formula & space group & system & theory & remark & ω_max(Γ) [cm⁻¹] \\
\hline
Ta2CrRu & Fm-3m & - & r2SCAN & without LO-TO splitting & 277 \\
CsCl-type RuSi & Pm-3m & -2.4% uniaxial strain along [111] & PBEsol & without LO-TO splitting & 301 \\
ordered Hg0.25Zn0.75S0.5Se0.5 & Pm, no. 6 & under uniaxial strain of +1% in the [100] direction & HSE06 & without LO-TO splitting & 313 \\
CoNi3 & I4/mmm & - & GAM & without LO-TO splitting & 288 \\